First-principles data

DFT (r2SCAN) gives ordered AlP0.5As0.5 (space group R-3m) a mean electron mass of 0.22 m_e.
hybrid DFT (HSE06) gives LaCuO2 (space group Pmma) a mean electron mass of 0.58 m_e.
DFT (PBEsol) predicts that CsAuClF2 (space group C2/m) (remark: doubtful) has a mean electron mass of 5.77 m_e.
DFT (PBEsol) predicts that LaAgOSe (space group P4/nmm) has a mean electron mass of 0.24 m_e.